{"compound": "alpha-Sn", "space_group": "Fd-3m", "method": "GFN1-xTB (tight binding)", "Vickers hardness (empirical model) [GPa]": 2.632, "isotropic aggregate VP [km s⁻¹]": 3.784, "shear sound speed (polycrystalline) [km s⁻¹]": 1.745, "θD from elastic constants [K]": 179.9, "expt.": "Debye temperature 210 K (gray); Sn (I41/amd): longitudinal speed of sound 3380 m/s (293 K), transverse speed of sound 1.7 km/s; Sn (body-centred tetragonal, I41/amd): Knoop hardness 7 kgf/mm²"}
{"compound": "GaSb", "method": "GGA-PBEsol", "Vickers hardness (empirical model) [GPa]": 4.699, "isotropic aggregate VP [km s⁻¹]": 4.090, "shear sound speed (polycrystalline) [km s⁻¹]": 2.364, "θD from elastic constants [K]": 255.6, "expt.": "hardness 450 kgf/mm² (zincblende), longitudinal speed of sound 4.26 km/s (298 K), transverse speed of sound 2.52 km/s, Debye temperature 266 K (referred to 0 K)"}